Computed values

* Rb2AgAuC4 (I4/mmm): r²SCAN calculated band gap 2.5 eV
* KMo<sub>2</sub>O<sub>6</sub> (P4/m): r2SCAN+U volume 13 Å³/atom
* UCrC2 (Pnma): r²SCAN net moment 0.0 μB/atom
* VSbO<sub>3</sub> (Fddd): the learned potential PET-OMATPES, at its own relaxed structure and not DFT's volume in a learned potential, at its own relaxed structure 14.21 Å³ per atom, formation energy in a learned potential, at its own relaxed structures -1.847 eV per atom, energy above rivals in a learned potential, at its own relaxed structures 192 meV per atom
* NaPt<sub>6</sub>Zn<sub>4</sub>In (I4/mmm): r²SCAN net moment 0.0 μB/atom
* Rb<sub>2</sub>AgTaSe<sub>4</sub> (Fddd): r2SCAN+rVV10 net moment 0.0 μB/atom
* Mn<sub>3</sub>AsTe<sub>2</sub> (R-3m), transition: Curie: r2SCAN linear response, mean field mean-field Curie temperature by linear response 600 K
* Y5Mn2O12 (C2/m): GGA-PBE volume 13 Å³/atom
* Cs7Co3O10 (P1): r2SCAN+U density 4.38 g/cm³
* Y<sub>2</sub>CuO<sub>4</sub> (Cmce): r²SCAN net moment 0.0 μB/atom
* VFeCoBe (R-3m): r²SCAN volume 10 Å³/atom
* HClO (P4<sub>1</sub>): r2SCAN+D4 calculated band gap 3.1 eV
* Ti2ClF5 (Cm): r2SCAN+U largest atomic moment 0.71 μB, magnetisation 0.00 T, lead of parallel spins over the best other order -4 meV per magnetic atom
* MnCo<sub>2</sub>As (Cmcm): r²SCAN volume 13 Å³/atom
* TbCo4B4 (No. 137): GGA-PBE energy of formation -0.5 eV/atom
* CsSnF<sub>3</sub> (Cmcm): r2SCAN+rVV10 net moment 0.0 μB/atom